crystal & symmetry & theory & result \\
\hline
KBaBiSb2 & #44 & r2SCAN+rVV10 & Vzz(Bi) -123.39 10²¹ V/m²; EFG asymmetry parameter η at Bi 0.21; ν_NQR of the highest-frequency ²⁰⁹Bi line 209.1 MHz \\
Ni2In3 & P-3m1 & linear response in r2SCAN & EPC constant λ calculated with r2SCAN 0.16 \\
AcTeSe & P4/nmm & r2SCAN+rVV10 & energy relative to the most stable decomposition products 4 meV/atom; density of states at the Fermi level 0.17 per eV per atom \\
Sr2AuAs & #225 & DFT (PBEsol) & direction-averaged CLTE (PBEsol, full QHA, T = 300 K) 19.6 10⁻⁶/K; fraction of the positive contribution to thermal expansion canceled by modes with negative Grüneisen parameters at room temperature (PBEsol) 0.0 % \\